First-principles data

- Ti$_2$Si (I4/mcm, No. 140): r2SCAN V/N 15 Å^3/atom
- Ba$_2$AgAtO$_6$ (R$\bar{3}$, No. 148): HSE06 calculated band gap with SOC 0.00 eV
- RbAg2Br6 (C2/m): r2SCAN+rVV10 optical reflectivity R at 450 nm 10 %, optical reflectivity R at 550 nm 14 %, optical reflectivity R at 633 nm 19 %, optical reflectivity R at 650 nm 20 %
- MnInCr4S8 (F-43m): r2SCAN modulus of elasticity in shear 34.1 GPa, Young's modulus E 90.0 GPa, Poisson's ratio ν 0.32, mass density 3.96 g cm⁻³, bulk modulus of elasticity 83.1 GPa, A$_U$ 0.43
- Y$_6$SbS$_5$ (C2/m, No. 12): r2SCAN ε′(633 nm) -3.8, imaginary dielectric function ε$_2$(633 nm) 2.9
- Mg$_5$Ag$_6$Sn (Cmmm, No. 65): r2SCAN bare Drude plasma energy 6.23 eV, minimum unscreened ħω_p over polarizations 5.57 eV, lowest plasmon energy ħω_pl 8.85 eV, quasi-static Q$_{LSPR}$ (−ε$_1$/ε$_2$) at 633 nm 0.65, solar absorptance α$_s$ (opaque) 25 %, daylight transmission at 10 nm thickness 18 %
- NaSr$_2$NpO$_6$ (P2$_1$/c, No. 14): r2SCAN shifted to the HSE06 gap n (λ = 589 nm, E at 9° to c) 2.00, refractive index n along [010] at λ = 589 nm 2.01, refractive index n for 589 nm light polarised nearly normal to the b–c plane 2.02
- SrV2O6 (P-31m): r2SCAN ratio of bulk to shear moduli (K/G) 3.40, compressional wave velocity 6.08 km/s, shear sound velocity 2.79 km/s, mean sound velocity v$_m$ 3.15 km/s, Debye temperature 402 K, lower limit of lattice thermal conductivity 1.2 W/mK
- VNi14As (P4/mmm): r2SCAN NN Ni–Ni separation 2.46 angstrom, NN V–Ni separation 2.48 angstrom, NN Ni–As separation 2.49 angstrom
- HfZrMnIr (F$\bar{4}$3m, No. 216): r2SCAN enthalpy of formation -0.5 eV/atom
- C$_9$H$_3$N$_3$ (P2$_1$, No. 4): r2SCAN+rVV10 shifted to the HSE06 gap RI at 589 nm (vibration direction 26° from a) 1.51, refractive index n along [010] at λ = 589 nm 1.97, n (λ = 589 nm, E at 26° to c) 2.03
- BaMg$_2$InSi (I4mm, No. 107): r2SCAN NN In–Si separation 2.72 angstrom, NN Mg–Si separation 2.81 angstrom, NN Ba–Si separation 3.58 angstrom
- Zr$_2$NH$_2$ (P$\bar{3}$m1, No. 164): r2SCAN imaginary dielectric function ε$_2$ (interband only) at 3 eV 8.5, imaginary dielectric function ε$_2$ (interband only) at 5 eV 3.0
- Ca$_3$Ru$_4$Ge$_4$ (I$\bar{4}$3m, No. 217): r2SCAN ε′(633 nm) 1.2, imaginary dielectric function ε$_2$(633 nm) 11
- ZrCoNi$_2$ (P4/mmm, No. 123): r2SCAN maximum ρλ over the transport axes 22.0 ×10⁻¹⁶ Ω m², spin polarization of the current -11 %
- Zr$_4$Ru$_5$In (P4/mmm, No. 123): r2SCAN (remark: metallic, and in good metals electrons carry most of the heat) ratio of bulk to shear moduli (K/G) 2.09, compressional wave velocity 5.70 km/s, shear sound velocity 3.08 km/s, mean sound velocity v$_m$ 3.44 km/s, Debye temperature 397 K, lower limit of lattice thermal conductivity 0.99 W/mK